Ca2Pt4Ga3Sb in P-4m2; r²SCAN; plasma frequency 4.37 eV; rms electron group velocity at E$_{F}$ 5.60 ×10⁵ m/s; product of resistivity and mean free path 15.5 ×10⁻¹⁶ Ω m²; ħω_p,min 2.88 eV; largest principal value of ω$_{p}$ 4.95 eV; ρ$_{0λ}$ along the best axis 12.0 ×10⁻¹⁶ Ω m²
Pd$_{8}$Bi$_{2}$Se in Immm; r²SCAN; plasma frequency 3.60 eV; rms electron group velocity at E$_{F}$ 4.09 ×10⁵ m/s; product of resistivity and mean free path 16.9 ×10⁻¹⁶ Ω m²; ħω_p,min 2.53 eV; largest principal value of ω$_{p}$ 4.20 eV; ρ$_{0λ}$ along the best axis 13.4 ×10⁻¹⁶ Ω m²
CaY$_{2}$GaO in P4/mmm; r²SCAN; plasma frequency 3.10 eV; rms electron group velocity at E$_{F}$ 4.53 ×10⁵ m/s; product of resistivity and mean free path 23.4 ×10⁻¹⁶ Ω m²; ħω_p,min 2.50 eV; largest principal value of ω$_{p}$ 3.37 eV; ρ$_{0λ}$ along the best axis 19.8 ×10⁻¹⁶ Ω m²
CrNb$_{2}$Te$_{6}$ in C2/m; r2SCAN+rVV10; plasma frequency 2.06 eV; rms electron group velocity at E$_{F}$ 3.16 ×10⁵ m/s; product of resistivity and mean free path 40.7 ×10⁻¹⁶ Ω m²; ħω_p,min 1.30 eV; largest principal value of ω$_{p}$ 2.52 eV; ρ$_{0λ}$ along the best axis 27.7 ×10⁻¹⁶ Ω m²
Rh$_{5}$Zn in Cmmm; r²SCAN; plasma frequency 4.79 eV; rms electron group velocity at E$_{F}$ 3.12 ×10⁵ m/s; product of resistivity and mean free path 7.45 ×10⁻¹⁶ Ω m²; ħω_p,min 3.84 eV; largest principal value of ω$_{p}$ 5.35 eV; ρ$_{0λ}$ along the best axis 5.88 ×10⁻¹⁶ Ω m²
Sr$_{2}$Pd$_{8}$P in Amm2; r²SCAN; plasma frequency 3.10 eV; rms electron group velocity at E$_{F}$ 4.04 ×10⁵ m/s; product of resistivity and mean free path 22.0 ×10⁻¹⁶ Ω m²; ħω_p,min 1.94 eV; largest principal value of ω$_{p}$ 3.64 eV; ρ$_{0λ}$ along the best axis 15.7 ×10⁻¹⁶ Ω m²
La$_{3}$CoO$_{7}$ in Cmcm; r2SCAN+U; plasma frequency 0.83 eV; rms electron group velocity at E$_{F}$ 1.36 ×10⁵ m/s; product of resistivity and mean free path 107 ×10⁻¹⁶ Ω m²; ħω_p,min 0.56 eV; largest principal value of ω$_{p}$ 1.15 eV; ρ$_{0λ}$ along the best axis 62.9 ×10⁻¹⁶ Ω m²
Zn2Ga in Cmcm; r²SCAN; plasma frequency 9.96 eV; rms electron group velocity at E$_{F}$ 14.9 ×10⁵ m/s; product of resistivity and mean free path 7.66 ×10⁻¹⁶ Ω m²; ħω_p,min 7.74 eV; largest principal value of ω$_{p}$ 11.01 eV; ρ$_{0λ}$ along the best axis 6.19 ×10⁻¹⁶ Ω m²
LaMgSi in I4/mmm; r²SCAN; plasma frequency 1.90 eV; rms electron group velocity at E$_{F}$ 2.99 ×10⁵ m/s; product of resistivity and mean free path 45.1 ×10⁻¹⁶ Ω m²; ħω_p,min 1.80 eV; largest principal value of ω$_{p}$ 1.95 eV; ρ$_{0λ}$ along the best axis 44.4 ×10⁻¹⁶ Ω m²
Ca2Mg3Pt2In in Cm; r²SCAN; plasma frequency 4.20 eV; rms electron group velocity at E$_{F}$ 5.49 ×10⁵ m/s; product of resistivity and mean free path 16.9 ×10⁻¹⁶ Ω m²; ħω_p,min 2.91 eV; largest principal value of ω$_{p}$ 4.94 eV; ρ$_{0λ}$ along the best axis 13.6 ×10⁻¹⁶ Ω m²
Sc2IO6 in P42/mnm; r²SCAN; plasma frequency 1.84 eV; rms electron group velocity at E$_{F}$ 2.18 ×10⁵ m/s; product of resistivity and mean free path 33.3 ×10⁻¹⁶ Ω m²; ħω_p,min 1.32 eV; largest principal value of ω$_{p}$ 2.05 eV; ρ$_{0λ}$ along the best axis 27.9 ×10⁻¹⁶ Ω m²
La$_{2}$MnPt$_{4}$Ga$_{3}$ in P-4m2; r²SCAN; plasma frequency 2.64 eV; rms electron group velocity at E$_{F}$ 2.89 ×10⁵ m/s; product of resistivity and mean free path 22.8 ×10⁻¹⁶ Ω m²; ħω_p,min 2.25 eV; largest principal value of ω$_{p}$ 2.82 eV; ρ$_{0λ}$ along the best axis 20.7 ×10⁻¹⁶ Ω m²
Pd9Sn2Sb in P4/mmm; r²SCAN; plasma frequency 2.98 eV; rms electron group velocity at E$_{F}$ 4.26 ×10⁵ m/s; product of resistivity and mean free path 25.1 ×10⁻¹⁶ Ω m²; ħω_p,min 2.58 eV; largest principal value of ω$_{p}$ 3.16 eV; ρ$_{0λ}$ along the best axis 22.5 ×10⁻¹⁶ Ω m²
Ba$_{3}$Ag$_{2}$Ge$_{4}$ in C2/m; r²SCAN; plasma frequency 2.39 eV; rms electron group velocity at E$_{F}$ 3.45 ×10⁵ m/s; product of resistivity and mean free path 35.9 ×10⁻¹⁶ Ω m²; ħω_p,min 1.17 eV; largest principal value of ω$_{p}$ 3.17 eV; ρ$_{0λ}$ along the best axis 22.8 ×10⁻¹⁶ Ω m²
Ti$_{6}$CoIr$_{5}$ in Cmmm; r²SCAN; plasma frequency 3.94 eV; rms electron group velocity at E$_{F}$ 3.32 ×10⁵ m/s; product of resistivity and mean free path 12.1 ×10⁻¹⁶ Ω m²; ħω_p,min 3.62 eV; largest principal value of ω$_{p}$ 4.43 eV; ρ$_{0λ}$ along the best axis 10.4 ×10⁻¹⁶ Ω m²
Y$_{6}$Al$_{2}$CN in Fm-3m; r²SCAN; plasma frequency 2.40 eV; rms electron group velocity at E$_{F}$ 4.17 ×10⁵ m/s; product of resistivity and mean free path 35.8 ×10⁻¹⁶ Ω m²
CaY$_{2}$Pd$_{3}$ in P4/mmm; r²SCAN; plasma frequency 5.53 eV; rms electron group velocity at E$_{F}$ 7.01 ×10⁵ m/s; product of resistivity and mean free path 12.0 ×10⁻¹⁶ Ω m²; ħω_p,min 5.52 eV; largest principal value of ω$_{p}$ 5.54 eV; ρ$_{0λ}$ along the best axis 11.7 ×10⁻¹⁶ Ω m²
Zr$_{2}$TcTl in P4/mmm; r²SCAN; plasma frequency 2.99 eV; rms electron group velocity at E$_{F}$ 4.52 ×10⁵ m/s; product of resistivity and mean free path 26.5 ×10⁻¹⁶ Ω m²; ħω_p,min 2.93 eV; largest principal value of ω$_{p}$ 3.02 eV; ρ$_{0λ}$ along the best axis 25.8 ×10⁻¹⁶ Ω m²
V3Fe3Al2 in R3m; r²SCAN; plasma frequency 0.22 eV; rms electron group velocity at E$_{F}$ 1.24 ×10⁵ m/s; ħω_p,min 0.20 eV; largest principal value of ω$_{p}$ 0.23 eV; spin polarization of the current 18 %
BaMgAu4Ga2 in R-3m; r²SCAN; plasma frequency 5.52 eV; rms electron group velocity at E$_{F}$ 7.96 ×10⁵ m/s; product of resistivity and mean free path 13.7 ×10⁻¹⁶ Ω m²; ħω_p,min 2.61 eV; largest principal value of ω$_{p}$ 6.51 eV; ρ$_{0λ}$ along the best axis 10.3 ×10⁻¹⁶ Ω m²
Co$_{3}$Ni$_{3}$Cu in P6$_{3}$/m; r²SCAN; plasma frequency 6.08 eV; rms electron group velocity at E$_{F}$ 4.13 ×10⁵ m/s; product of resistivity and mean free path 9.20 ×10⁻¹⁶ Ω m²; ħω_p,min 5.99 eV; largest principal value of ω$_{p}$ 6.27 eV; ρ$_{0λ}$ along the best axis 7.25 ×10⁻¹⁶ Ω m²
SnAsTe$_{3}$ in R3m; r2SCAN+rVV10; plasma frequency 3.34 eV; rms electron group velocity at E$_{F}$ 5.39 ×10⁵ m/s; product of resistivity and mean free path 25.0 ×10⁻¹⁶ Ω m²; ħω_p,min 3.16 eV; largest principal value of ω$_{p}$ 3.43 eV; ρ$_{0λ}$ along the best axis 24.3 ×10⁻¹⁶ Ω m²
Ba$_{8}$W$_{3}$Re$_{2}$O$_{24}$ in R-3m; r²SCAN; plasma frequency 0.39 eV; rms electron group velocity at E$_{F}$ 0.66 ×10⁵ m/s; product of resistivity and mean free path 245 ×10⁻¹⁶ Ω m²; ħω_p,min 0.07 eV; largest principal value of ω$_{p}$ 0.48 eV; ρ$_{0λ}$ along the best axis 165 ×10⁻¹⁶ Ω m²
CoRh$_{6}$Ga$_{5}$ in Immm; r²SCAN; plasma frequency 3.70 eV; rms electron group velocity at E$_{F}$ 6.19 ×10⁵ m/s; product of resistivity and mean free path 24.8 ×10⁻¹⁶ Ω m²; ħω_p,min 3.55 eV; largest principal value of ω$_{p}$ 3.96 eV; ρ$_{0λ}$ along the best axis 21.7 ×10⁻¹⁶ Ω m²